Simulation summary

Q: What does rev-vdW-DF2 give for Cl atom transfer from adsorbed SiCl4 to the Si-terminated NiSi2(111) surface, leaving SiCl3*?
A: The length of the breaking Si-Cl bond in the transition state is 2.27 Å, the magnitude of the TS imaginary frequency with the slab atoms held fixed is 71 cm^-1, the net QTAIM charge on the adsorbate in the transition state is -0.52 e and the ZPE(TS) − ZPE(reactant state) is -0.04 eV.

Task: estimate the ωB97M-V//ωB97X-D3(BJ) result for the formation of MoSCl3⁺ by gas-phase elimination of atomic Cl from the rearranged molecular ion MoSCl4⁺ (remark: not checked against measurements; unsure, as CCSD(T) disagrees).
Answer: dissociation energy at 0 K 1.45 eV

Q: What does scalar-relativistic r²SCAN give for the Ne + Re system (two neutral atoms in free space) (lowest electronic state found, the interaction energy over the bare nuclei's repulsion) (remark: not checked against measurements; lacks spin-orbit coupling, which matters here)?
A: The V(r)/[Z₁Z₂e²/(4πε₀r)] at a separation of 2.6 Å is 6.29e-05, the V(r)/[Z₁Z₂e²/(4πε₀r)] at a separation of 2.8 Å is 3.79e-05, the V(r)/[Z₁Z₂e²/(4πε₀r)] at a separation of 3 Å is 2.22e-05 and the V(r)/[Z₁Z₂e²/(4πε₀r)] at a separation of 3.25 Å is 1.05e-05.

Task: estimate the r²SCAN+rVV10 result for pseudomorphic Ru on Ag(100).
Answer: ε_∥ relative to bcc (100) at the same atomic volume (+ tensile, − compressive) -3.6 %

Q: What does optB86b-vdW on r²SCAN geometries give for a neutral Al vacancy in Al3Sc [Pm-3m, cubic] (remark: not checked against measurements)?
A: The defect formation energy with the Al chemical potential set to bulk Al is 1.45 eV.

Q: What does r²SCAN+rVV10 give for the reaction SiHCl3(g) → SiHCl2* + Cl* (dissociative adsorption) at the two atoms of one dimer (bare Ge and bare Ge) on otherwise H-saturated Si(001)(2×1) (2.36 nm² cell) (remark: this method missed its lab check on barriers)?
A: The forward reaction barrier from the adsorbed state is 0.36 eV, the TS energy vs. separated reactants is -0.04 eV, the reverse barrier height E_b,rev is 1.67 eV and the overall energy barrier (largest rise from any state to a later one) is 0.36 eV.

Task: estimate the r²SCAN+rVV10 result for a shorted capacitor of tetragonal (P4mm) KNbO3 (001) between NiO2-ended LaNiO3(001) electrodes (17 cation planes thick, ending in KO, cubic perovskite LaNiO3 strained to fit the film, abrupt single-domain model) (remark: the same calculation in HSE06 missed its lab check; sensitive to spin; carriers spilled into the film in r2SCAN+rVV10, so barriers and fields reflect a pinned band edge, not the interface).
Answer: electron injection barrier at the electrode from which the polarization points away 2.20 eV, electron SBH at the interface on the head side of the polarization vector 1.41 eV, hole barrier Φ_h at the interface with negative bound polarization charge -0.22 eV and hole injection barrier at the electrode to which the polarization points 0.57 eV

Q: What does B2GP-PLYP-D3(BJ)//ωB97X-D3(BJ) give for the gas-phase DEA channel InCl(NH3) + e⁻ → In(NH3)⁻ (as loosely bound fragments) + Cl (remark: not checked against measurements)?
A: The 0 K thermochemical threshold energy is 4.46 eV.